Simulation summary

r2SCAN+rVV10 run on Ag16Sn7WTe8S16 (Fmm2) finished: density = 5.58 g/cm³, energy above competing phases = 113 meV/atom, cohesive energy = 3.39 eV/atom
r2SCAN run on (111)-oriented TaFePt2 surface (I4/mmm) finished: surface energy = 2.56 J/m2
r2SCAN run on Fe7Pt (Im-3m), (100) surface finished: surface energy = 2.48 J/m2
r2SCAN run on Sc2Ti3Si4 (P21/c), (001) surface finished: work function = 3.67 eV
HSE06, of the electrons alone, at long wavelengths run on V2O3(SeO4)2 (C2/c) finished: birefringence = 0.250, refractive index = 1.869
the study of a defect (r2SCAN, against HSE06's band edges) run on Hf7SiO16 (P1), Ni_i defect finished: defect's formation energy in mid-gap, under the growth that favours it = 1.91 eV, interstitial's formation energy in mid-gap, from its element = 1.91 eV
r2SCAN run on Sc6SbS4 (Cmcm) finished: density = 4.05 g/cm³, energy above competing phases = 20 meV/atom, cohesive energy = 5.27 eV/atom, states at Fermi level = 0.65 per eV per atom
r2SCAN+U run on SnMoF5 (C2/c) finished: largest atomic moment = 1.75 μB, magnetisation = 0.00 T, lead of parallel spins over the best other order = -4 meV per magnetic atom